First-principles data

According to r²SCAN, a Zn atom (bonded to 4 O; 2.88 Å from the defect) at interstitial H (charge -1; as a hydroxyl; nearest metals Zn at 2.3 Å, Zn at 2.3 Å, Zn at 2.4 Å, Zn at 2.6 Å and Zn at 2.9 Å) in amorphous Ga-Zn oxide (Ga:Zn = 1:5) (remark: such values missed their lab check; a learned potential made the glass; it may ionize in a larger cell; metals trap two of the electrons, and in HSE06 such forms are almost never as stable as charge +1; includes a lasting rearrangement of the glass) has a zinc-67 quadrupolar coupling C_Q of -15.2 MHz and an asymmetry ηQ of the quadrupole coupling tensor of 0.84.
At the r²SCAN level, a Zn atom (bonded to 4 O; 1.92 Å from the defect) at an O vacancy (charge +2; the missing O was bonded to 4 Zn; nearest metals Zn at 1.9 Å, Zn at 2.2 Å, Zn at 2.5 Å, Zn at 2.5 Å and Zn at 3.3 Å) in amorphous In-Zn oxide (In:Zn = 1:5) (remark: such values missed their lab check; a learned potential made the glass) shows a zinc-67 quadrupolar coupling C_Q of -17.2 MHz and an asymmetry ηQ of the quadrupole coupling tensor of 0.31.
According to r²SCAN, a Zn atom (bonded to 6 O; 3.85 Å from the defect) at an O vacancy (charge +2; the missing O was bonded to 2 Ga and 2 Zn; nearest metals Ga at 1.9 Å, Zn at 2.2 Å, Zn at 2.3 Å, Ga at 3.3 Å and Zn at 3.6 Å) in amorphous Ga-Zn oxide (Ga:Zn = 1:1) (remark: such values missed their lab check; a learned potential made the glass; includes a lasting rearrangement of the glass) has a zinc-67 quadrupolar coupling C_Q of 12.8 MHz and an asymmetry ηQ of the quadrupole coupling tensor of 0.16.
At the LAK on r²SCAN geometries level, a Zn atom (bonded to 5 O; to 4 O without the defect; 3.86 Å from the defect) at an O vacancy (charge 0; the missing O was bonded to 2 In and 2 Zn; nearest metals Zn at 1.5 Å, Zn at 1.6 Å, In at 2.3 Å, In at 2.6 Å and Zn at 2.9 Å) in amorphous In-Zn oxide (In:Zn = 1:2) (remark: such values missed their lab check; a learned potential made the glass) shows a zinc-67 quadrupolar coupling C_Q of -12.6 MHz.